First-principles data

Q: What does transition-state theory on ωB97M-V//r2SCAN+rVV10 with a CCSD(T) cluster correction give for the reaction O-H* + O-SiMe2Cl* → (O)2SiMe2* + HCl (later ligand exchange; following O-H* + SiMe2Cl2 → O-SiMe2Cl* + HCl; the grafted Si is bonded to one O of the surface) on amorphous SiO2 with 4.1 OH per nm² (1.45 nm² cell) (remark: r2SCAN+rVV10 missed its lab check on barriers; one patch of a glass that a learned potential made)?
A: The base-10 logarithm of the barrier-crossing rate constant in s⁻¹ at 100 °C is -6.9, the base-10 logarithm of the barrier-crossing rate constant in s⁻¹ at 200 °C is -3.0, the base-10 logarithm of the barrier-crossing rate constant in s⁻¹ at 300 °C is -0.4 and the base-10 logarithm of the barrier-crossing rate constant in s⁻¹ at 400 °C is 1.4.